First-principles data

BiBeNb (Cmcm); r2SCAN+rVV10; number of interstitial electrons per formula unit: 0.72